Calculated properties

a-In-Ga-O (cation ratio In:Ga = 3:1), H atom (of a hydroxyl; nearest O at 0.975 and 2.14 Å; its O has In at 2.15 Å (which has 5 O), In at 2.34 Å (6 O), In at 2.37 Å (6 O)) at interstitial H (charge -1; as a hydroxyl; nearest metals In at 2.5 Å, In at 2.5 Å, In at 2.8 Å, In at 3.0 Å and In at 3.3 Å) by HSE06 on r²SCAN geometries (remark: such values missed their lab check, which had only other elements; a learned potential made the glass; it may ionize in a larger cell; metals trap two of the electrons, and in HSE06 such forms are almost never as stable as charge +1; includes a lasting rearrangement of the glass) -> electric quadrupole coupling constant C_Q of the ²H nucleus 0.274 MHz, asymmetry parameter of the nuclear quadrupole interaction 0.01
amorphous In-Ga-Zn oxide (In:Ga:Zn = 3:1:1), H atom (neighbours Zn at 1.68 Å (which has 3 O), In at 1.92 Å (5 O); nearest O at 2.70 and 2.81 Å) at an O vacancy holding one H (charge -1; as H on metal; the missing O was bonded to 2 In and 2 Zn; nearest metals Zn at 1.9 Å, In at 2.2 Å, In at 2.3 Å, Zn at 2.3 Å and Zn at 3.0 Å) by LAK on r²SCAN geometries (remark: such values missed their lab check, which had only other elements; a learned potential made the glass; it may ionize in a larger cell; metals trap two of the electrons, and in HSE06 such forms are almost never as stable as charge +1) -> electric quadrupole coupling constant C_Q of the ²H nucleus 0.069 MHz, asymmetry parameter of the nuclear quadrupole interaction 0.15
a-In-Zn-O (cation ratio In:Zn = 2:1), H atom (neighbours Zn at 1.74 Å (which has 3 O), In at 1.85 Å (4 O); nearest O at 2.65 and 2.78 Å) at interstitial H (charge -1; as H on metal; nearest metals Zn at 1.7 Å, In at 1.9 Å, Zn at 2.8 Å, Zn at 3.0 Å and Zn at 3.4 Å) by HSE06 on r²SCAN geometries (remark: such values missed their lab check, which had only other elements; a learned potential made the glass; usually not the lowest form at this charge; includes a lasting rearrangement of the glass) -> electric quadrupole coupling constant C_Q of the ²H nucleus 0.065 MHz, asymmetry parameter of the nuclear quadrupole interaction 0.25
amorphous In-Ga-Zn-O (In:Ga:Zn = 1:2:1), H atom (neighbours Zn at 1.66 Å (which has 3 O), In at 1.87 Å (5 O); nearest O at 2.69 and 2.70 Å) at an O vacancy holding one H (charge +1; as H on metal; the missing O was bonded to 1 In and 2 Zn; nearest metals Zn at 1.9 Å, In at 1.9 Å, Zn at 1.9 Å, Ga at 3.5 Å and Ga at 3.7 Å) by LAK on r²SCAN geometries (remark: such values missed their lab check, which had only other elements; a learned potential made the glass; includes a lasting rearrangement of the glass) -> electric quadrupole coupling constant C_Q of the ²H nucleus 0.077 MHz, asymmetry parameter of the nuclear quadrupole interaction 0.10
amorphous In-Ga-Zn-O (In:Ga:Zn = 1:1:4), H atom (of a hydroxyl; nearest O at 0.984 and 1.71 Å; its O has Zn at 2.07 Å (which has 5 O), In at 2.25 Å (4 O), In at 2.27 Å (6 O)) at an O vacancy holding two H (charge +2; as one H on metal and a hydroxyl; the missing O was bonded to 2 In and 2 Zn; nearest metals In at 1.9 Å, Zn at 2.1 Å, Zn at 2.2 Å, Ga at 3.1 Å and In at 3.2 Å) by LAK on r²SCAN geometries (remark: such values missed their lab check, which had only other elements; a learned potential made the glass) -> electric quadrupole coupling constant C_Q of the ²H nucleus 0.228 MHz, asymmetry parameter of the nuclear quadrupole interaction 0.06
a-In-Zn-O (cation ratio In:Zn = 1:1), H atom (neighbours Zn at 1.54 Å (which has 3 O), In at 1.92 Å (4 O); nearest O at 2.29 and 2.55 Å) at an O vacancy with one H 3.6 Å away (charge -1; as H on metal; the missing O was bonded to 1 In and 3 Zn; the metals nearest to the vacant site are In at 2.0 Å, Zn at 2.1 Å, In at 2.4 Å, In at 2.6 Å and Zn at 3.1 Å) by LAK on r²SCAN geometries (remark: such values missed their lab check, which had only other elements; a learned potential made the glass; it may ionize in a larger cell; metals trap two of the electrons, and in HSE06 such forms are almost never as stable as charge +1) -> electric quadrupole coupling constant C_Q of the ²H nucleus 0.074 MHz, asymmetry parameter of the nuclear quadrupole interaction 0.47
melt-quenched amorphous InGaZnO4 (quench rate 3 K/ps), H atom (of a hydroxyl; nearest O at 0.979 and 1.86 Å; its O has In at 2.14 Å (which has 5 O), In at 2.25 Å (5 O)) at interstitial H (charge +1; as a hydroxyl; nearest metals In at 2.6 Å, In at 2.6 Å, In at 2.6 Å, Zn at 2.7 Å and Zn at 3.0 Å) by HSE06 on r²SCAN geometries (remark: such values missed their lab check, which had only other elements; a learned potential made the glass) -> electric quadrupole coupling constant C_Q of the ²H nucleus 0.252 MHz, asymmetry parameter of the nuclear quadrupole interaction 0.03
amorphous In-Ga-Zn-O (In:Ga:Zn = 2:3:1), H atom (neighbours Ga at 1.65 Å (which has 3 O), In at 2.07 Å (5 O); nearest O at 2.63 and 2.67 Å) at an O vacancy holding one H (charge +1; as H on metal; the missing O was bonded to 1 In, 2 Ga and 1 Zn; nearest metals Ga at 1.8 Å, Zn at 2.2 Å, In at 2.4 Å, Ga at 3.1 Å and Zn at 3.5 Å) by HSE06 on r²SCAN geometries (remark: such values missed their lab check, which had only other elements; a learned potential made the glass; includes a lasting rearrangement of the glass) -> electric quadrupole coupling constant C_Q of the ²H nucleus 0.078 MHz, asymmetry parameter of the nuclear quadrupole interaction 0.05
a-Ga-Zn-O (cation ratio Ga:Zn = 5:1), H atom (neighbours Ga at 1.56 Å (which has 3 O); nearest O at 2.53 and 2.61 Å) at an O vacancy holding one H (charge +1; as H on metal; the missing O was bonded to 2 Ga and 1 Zn; nearest metals Ga at 1.8 Å, Ga at 2.2 Å, Zn at 2.4 Å, Ga at 2.9 Å and Ga at 3.1 Å) by HSE06 on r²SCAN geometries (remark: such values missed their lab check, which had only other elements; a learned potential made the glass) -> electric quadrupole coupling constant C_Q of the ²H nucleus 0.087 MHz, asymmetry parameter of the nuclear quadrupole interaction 0.03
amorphous In-Ga-Zn-O (In:Ga:Zn = 1:4:1), H atom (neighbours Ga at 1.70 Å (which has 4 O), Ga at 1.75 Å (4 O); nearest O at 2.42 and 2.43 Å) at interstitial H (charge -1; as H on metal; nearest metals Ga at 1.7 Å, Ga at 1.8 Å, Ga at 2.7 Å, Ga at 2.9 Å and Zn at 3.2 Å) by r2SCAN (remark: such values missed their lab check, which had only other elements; a learned potential made the glass; usually not the lowest form at this charge) -> electric quadrupole coupling constant C_Q of the ²H nucleus 0.085 MHz, asymmetry parameter of the nuclear quadrupole interaction 0.10
a-Ga-Zn-O (cation ratio Ga:Zn = 1:2), H atom (neighbours Ga at 1.71 Å (which has 3 O), Ga at 1.74 Å (3 O); nearest O at 2.56 and 2.68 Å) at an O vacancy holding one H (charge +1; as H on metal; the missing O was bonded to 3 Ga; nearest metals Ga at 1.8 Å, Ga at 1.9 Å, Ga at 2.5 Å, Zn at 3.4 Å and Zn at 3.6 Å) by HSE06 on r²SCAN geometries (remark: such values missed their lab check, which had only other elements; a learned potential made the glass; includes a lasting rearrangement of the glass) -> electric quadrupole coupling constant C_Q of the ²H nucleus 0.072 MHz, asymmetry parameter of the nuclear quadrupole interaction 0.25
amorphous In-Ga-Zn-O (In:Ga:Zn = 2:1:2), H atom (of a hydroxyl; nearest O at 1.011 and 1.61 Å; its O has Zn at 2.03 Å (which has 4 O), In at 2.15 Å (6 O), In at 2.29 Å (6 O)) at interstitial H (charge +1; as a hydroxyl; nearest metals In at 2.6 Å, Zn at 2.7 Å, In at 2.7 Å, Ga at 2.7 Å and In at 3.0 Å) by r2SCAN (remark: such values missed their lab check, which had only other elements; a learned potential made the glass) -> electric quadrupole coupling constant C_Q of the ²H nucleus 0.172 MHz, asymmetry parameter of the nuclear quadrupole interaction 0.04
amorphous In-Ga oxide (In:Ga = 2:1), H atom (of a hydroxyl; nearest O at 0.998 and 1.79 Å; its O has In at 2.12 Å (which has 6 O), In at 2.17 Å (6 O), In at 2.34 Å (6 O)) at interstitial H (charge +1; as a hydroxyl; nearest metals In at 2.4 Å, In at 2.4 Å, In at 2.7 Å, Ga at 2.7 Å and Ga at 2.9 Å) by LAK on r²SCAN geometries (remark: such values missed their lab check, which had only other elements; a learned potential made the glass) -> electric quadrupole coupling constant C_Q of the ²H nucleus 0.197 MHz, asymmetry parameter of the nuclear quadrupole interaction 0.09
a-In-Ga-O (cation ratio In:Ga = 1:2), H atom (neighbours Ga at 1.58 Å (which has 3 O), In at 2.36 Å (5 O); nearest O at 2.75 and 2.77 Å) at an O vacancy holding one H (charge -1; as H on metal; the missing O was bonded to 2 In and 1 Ga; nearest metals Ga at 1.6 Å, In at 2.4 Å, In at 2.5 Å, Ga at 3.2 Å and Ga at 3.4 Å) by r2SCAN (remark: such values missed their lab check, which had only other elements; a learned potential made the glass; metals trap two of the electrons, and in HSE06 such forms are almost never as stable as charge +1; includes a lasting rearrangement of the glass) -> electric quadrupole coupling constant C_Q of the ²H nucleus 0.078 MHz, asymmetry parameter of the nuclear quadrupole interaction 0.12
a-In-Ga-O (cation ratio In:Ga = 1:5), H atom (neighbours Ga at 1.61 Å (which has 3 O), In at 1.97 Å (5 O); nearest O at 2.54 and 2.55 Å) at an O vacancy holding one H (charge +1; as H on metal; the missing O was bonded to 1 In and 2 Ga; nearest metals Ga at 1.7 Å, In at 2.1 Å, Ga at 2.3 Å, Ga at 3.2 Å and Ga at 3.4 Å) by LAK on r²SCAN geometries (remark: such values missed their lab check, which had only other elements; a learned potential made the glass) -> electric quadrupole coupling constant C_Q of the ²H nucleus 0.085 MHz, asymmetry parameter of the nuclear quadrupole interaction 0.11
a-In-Ga-O (cation ratio In:Ga = 1:1), H atom (neighbours Ga at 1.60 Å (which has 3 O), Ga at 1.97 Å (5 O); nearest O at 2.47 and 2.49 Å) at an O vacancy with one H 2.1 Å away (charge -1; as H on metal; the missing O was bonded to 3 Ga; the metals nearest to the vacant site are Ga at 1.7 Å, In at 1.7 Å, Ga at 2.7 Å, Ga at 3.3 Å and Ga at 3.4 Å) by r2SCAN (remark: such values missed their lab check, which had only other elements; a learned potential made the glass; metals trap two of the electrons, and in HSE06 such forms are almost never as stable as charge +1; includes a lasting rearrangement of the glass) -> electric quadrupole coupling constant C_Q of the ²H nucleus 0.077 MHz, asymmetry parameter of the nuclear quadrupole interaction 0.17
amorphous Ga-Zn oxide (Ga:Zn = 2:1), H atom (of a hydroxyl; nearest O at 0.966 and 2.10 Å; its O has Ga at 1.91 Å (which has 3 O), Zn at 1.98 Å (4 O)) at interstitial H (charge -1; as a hydroxyl; nearest metals Zn at 2.3 Å, Ga at 2.5 Å, Ga at 3.1 Å, Zn at 3.4 Å and Ga at 3.4 Å) by r2SCAN (remark: such values missed their lab check, which had only other elements; a learned potential made the glass; metals trap two of the electrons) -> electric quadrupole coupling constant C_Q of the ²H nucleus 0.299 MHz, asymmetry parameter of the nuclear quadrupole interaction 0.07
amorphous In-Ga-Zn-O (In:Ga:Zn = 1:3:6), H atom (neighbours Zn at 1.68 Å (which has 4 O), Zn at 1.80 Å (3 O); nearest O at 2.28 and 2.40 Å; H at 1.286 Å) at two interstitial H from a split H2 (charge 0; as one H on metal and a hydroxyl; the metals nearest to either H are Zn at 1.7 Å, Zn at 1.8 Å, Ga at 2.3 Å, Zn at 2.5 Å and In at 2.7 Å) by HSE06 on r²SCAN geometries (remark: such values missed their lab check, which had only other elements; a learned potential made the glass; the sign means little, as η is near 1) -> electric quadrupole coupling constant C_Q of the ²H nucleus -0.050 MHz, asymmetry parameter of the nuclear quadrupole interaction 0.89
amorphous In-Ga-Zn-O (In:Ga:Zn = 2:1:1), H atom (neighbours In at 1.73 Å (which has 4 O); nearest O at 2.47 and 2.52 Å) at an O vacancy with one H 2.9 Å away (charge -1; as H on metal; the missing O was bonded to 2 In, 1 Ga and 1 Zn; the metals nearest to the vacant site are Ga at 1.6 Å, In at 1.9 Å, Zn at 2.3 Å, In at 2.3 Å and Zn at 3.0 Å) by HSE06 on r²SCAN geometries (remark: such values missed their lab check, which had only other elements; a learned potential made the glass; it may ionize in a larger cell; metals trap two of the electrons, and in HSE06 such forms are almost never as stable as charge +1) -> electric quadrupole coupling constant C_Q of the ²H nucleus 0.061 MHz, asymmetry parameter of the nuclear quadrupole interaction 0.09
a-In-Zn-O (cation ratio In:Zn = 1:5), H atom (neighbours Zn at 1.76 Å (which has 3 O), Zn at 1.78 Å (3 O), Zn at 1.97 Å (3 O); nearest O at 2.75 and 2.84 Å) at an O vacancy holding one H (charge +1; as H on metal; the missing O was bonded to 4 Zn; nearest metals Zn at 1.9 Å, Zn at 2.0 Å, Zn at 2.0 Å, Zn at 2.6 Å and In at 3.0 Å) by r2SCAN (remark: such values missed their lab check, which had only other elements; a learned potential made the glass) -> electric quadrupole coupling constant C_Q of the ²H nucleus 0.036 MHz, asymmetry parameter of the nuclear quadrupole interaction 0.54
amorphous In2O3, H atom (neighbours In at 1.85 Å (which has 5 O), In at 2.02 Å (5 O); nearest O at 2.54 and 2.71 Å) at an O vacancy holding one H (charge -1; as H on metal; the missing O was bonded to 4 In; nearest metals In at 1.9 Å, In at 2.2 Å, In at 2.4 Å, In at 2.4 Å and In at 3.4 Å) by HSE06 on r²SCAN geometries (remark: such values missed their lab check, which had only other elements; a learned potential made the glass; it may ionize in a larger cell; metals trap two of the electrons, and in HSE06 such forms are almost never as stable as charge +1; includes a lasting rearrangement of the glass; the sign means little, as η is near 1) -> electric quadrupole coupling constant C_Q of the ²H nucleus 0.036 MHz, asymmetry parameter of the nuclear quadrupole interaction 0.98